Simulation summary

EAM (force field) predicts that orthorhombic TiTaMo [Imma, #74] ([100], [001] shear strain component = +1.8%) has a strain energy Es of 1.486 meV/atom and a shear component of the stress tensor of 1.496 GPa.
MACE-MPA-0 (machine-learned potential) predicts that TiSnPt2S8 [C2/m] (+2.4% biaxial strain in the (001) plane) has a strain energy Es of 5.733 meV/atom and an average in-plane normal stress (+ tensile, − compressive) of 1.716 GPa.
MEAM (force field) predicts that tetragonal Mn2CoNi [P4/mmm, #123] ([100], [001] shear strain component = +1.2%) (remark: doubtful: it relaxed to a cell whose proportions differ from the given one's by over 8%) has a strain energy Es of 0.462 meV/atom and a shear component of the stress tensor of 1.070 GPa.
PET-MAD-S 1.6+D3(BJ) (machine-learned potential) predicts that defect chalcopyrite CdAl2S4 [I-4, #82] (+2% biaxial (110) strain at constant perpendicular cell length) has a strain energy Es of 6.036 meV/atom and an average in-plane normal stress (+ tensile, − compressive) of 2.072 GPa.
PBEsol gives hexagonal-diamond Ge [P63/mmc, #194] ((10-10) biaxial strain, ε = +1.2%) a strain energy Es of 3.311 meV/atom and an average in-plane normal stress (+ tensile, − compressive) of 1.871 GPa.
LAK predicts that β′-AgZn [Pm-3m, #221] ((001) biaxial strain, ε = -2.25%) (remark: doubtful) has a strain energy Es of 3.070 meV/atom.
vdW-DF gives rhombohedral MgSO [R3m, #160] ((0001) biaxial strain, ε = +1.6%) a strain energy Es of 3.077 meV/atom and an average in-plane normal stress (+ tensile, − compressive) of 2.039 GPa.
PET-OMat-S (machine-learned potential) predicts that cubic SrTiO3 [Pm-3m, #221] (+1.6% biaxial (001) strain at constant perpendicular cell length) has a strain energy Es of 7.555 meV/atom and an average in-plane normal stress (+ tensile, − compressive) of 5.929 GPa.
CHGNet 0.3.0 (machine-learned potential) predicts that trigonal Sc2InN3 [P-3m1, #164] ((0001) biaxial strain, ε = +2%) has a strain energy Es of 7.647 meV/atom and an average in-plane normal stress (+ tensile, − compressive) of 4.990 GPa.
PBE gives trigonal Nb3VC2 [P3m1, #156] ([0001], [11-20] shear strain component = +3.6%) a strain energy Es of 1.411 meV/atom and a shear component of the stress tensor of 1.446 GPa.
PBE predicts that rhombohedral In2Ga2Sb3P [R3m, #160] ((0001) biaxial strain, ε = -1%) has a strain energy Es of 1.860 meV/atom and an average in-plane normal stress (+ tensile, − compressive) of -0.915 GPa.
PBE predicts that monoclinic BaZrFe4P4 [C2/m, #12] (+1.6% biaxial (100) strain at constant perpendicular cell length) (remark: doubtful) has a strain energy Es of 8.335 meV/atom.
PBEsol predicts that cuprite-type Ag2O (under uniaxial strain of -0.75% in the [110] direction) has a strain energy Es of -0.056 meV/atom and an axial stress under uniaxial loading (tensile positive) of 0.085 GPa.
PET-OMAD-S (machine-learned potential) gives hexagonal LaPt2B [P6222, #180] ((0001) biaxial strain, ε = +4.5%) a strain energy Es of 31.45 meV/atom and an average in-plane normal stress (+ tensile, − compressive) of 5.789 GPa.
rVV10 predicts that orthorhombic Ga2AlB2N5 [Imm2, #44] ((001) biaxial strain, ε = -3.6%) has a strain energy Es of 32.62 meV/atom and an average in-plane normal stress (+ tensile, − compressive) of -16.84 GPa.
r²SCAN+D3(BJ) gives Ga2CS [R3m] (+2% uniaxial strain along [0001]) a strain energy Es of 2.674 meV/atom and an axial stress under uniaxial loading (tensile positive) of 2.611 GPa.
r2SCAN predicts that a sheet of Hf3TiS8 (+2% biaxial strain in its plane) has a strain energy Es of 9.253 meV/atom and an average in-plane stress σ2D (+ tensile, − compressive) of 1.904 N/m.
MACE-MPA-0 (machine-learned potential) predicts that A-type Y2O3 [P-3m1, #164] ((11-20) biaxial strain, ε = +1%) has a strain energy Es of 1.598 meV/atom and an average in-plane normal stress (+ tensile, − compressive) of 1.838 GPa.
GFN1-xTB (tight binding) gives Nb7V [P2/m] (+2.4% uniaxial strain along [010]) a strain energy Es of 4.224 meV/atom and an axial stress under uniaxial loading (tensile positive) of 2.743 GPa.
SevenNet-l3i5+D3(BJ) (machine-learned potential) predicts that orthorhombic Ga2Al2P3As [Amm2, #38] ([001], [010] shear strain component = +5.4%) has a strain energy Es of 9.961 meV/atom and a shear component of the stress tensor of 2.855 GPa.
rigid-ion Morse (force field) gives rutile SnO2 [P42/mnm, #136] ((001) biaxial strain, ε = -1%) a strain energy Es of 3.112 meV/atom and an average in-plane normal stress (+ tensile, − compressive) of -4.221 GPa.
PET-OMat-S (machine-learned potential) gives rhombohedral ordered Sn0.3Ge0.4Si0.3 [R3m, #160] ([1-100], [0001] shear strain component = +5.4%) a strain energy Es of 7.276 meV/atom and a shear component of the stress tensor of 1.601 GPa.
PET-OMat-S+D3(BJ) (machine-learned potential) predicts that tetragonal Sr2GaTaO6 [I4/m, #87] ((001) biaxial strain, ε = +0.5%) has a strain energy Es of 0.484 meV/atom and an average in-plane normal stress (+ tensile, − compressive) of 1.239 GPa.
PBE predicts that LaCu2InO4 [C2/m] (-2% biaxial strain in the (001) plane) has a strain energy Es of 5.937 meV/atom and an average in-plane normal stress (+ tensile, − compressive) of -2.875 GPa.
MACE-MPA-0 (machine-learned potential) gives HfZrCN [P21/m] (+3.38% shear strain between [100] and [010]) a strain energy Es of 7.697 meV/atom and a shear component of the stress tensor of 5.899 GPa.
MACE-MPA-0 (machine-learned potential) predicts that Ti3CN2 [P-3m1] (+0.8% biaxial strain in the (0001) plane) has a strain energy Es of 2.169 meV/atom and an average in-plane normal stress (+ tensile, − compressive) of 4.399 GPa.
r2SCAN gives tetragonal ScGaP2O8 [P-4, #81] ((001) biaxial strain, ε = +1%) a strain energy Es of 0.259 meV/atom and an average in-plane normal stress (+ tensile, − compressive) of 0.244 GPa.
MACE-MPA-0 (machine-learned potential) predicts that orthorhombic Cd2ZnTe3 [Imm2, #44] (under uniaxial strain of -0.75% in the [001] direction) has a strain energy Es of 0.137 meV/atom and an axial stress under uniaxial loading (tensile positive) of -0.169 GPa.
PET-OMAD-S (machine-learned potential) gives orthorhombic InGaAlAs3 [Imm2, #44] ((100) biaxial strain, ε = +3%) a strain energy Es of 16.43 meV/atom and an average in-plane normal stress (+ tensile, − compressive) of 3.458 GPa.
PBE predicts that orthorhombic IrCu3Al8 [C222, #21] ((001) biaxial strain, ε = +2%) (remark: doubtful) has a strain energy Es of 6.545 meV/atom.
PBEsol gives In2Ga3YN6 [P3m1] (-1.5% biaxial strain in the (0001) plane) a strain energy Es of 5.439 meV/atom and an average in-plane normal stress (+ tensile, − compressive) of -4.174 GPa.
PET-MAD-S 1.6 (machine-learned potential) gives monoclinic Ga6P2AsSb3 [Pm, #6] ((001) biaxial strain, ε = -0.8%) a strain energy Es of 1.317 meV/atom and an average in-plane normal stress (+ tensile, − compressive) of -1.086 GPa.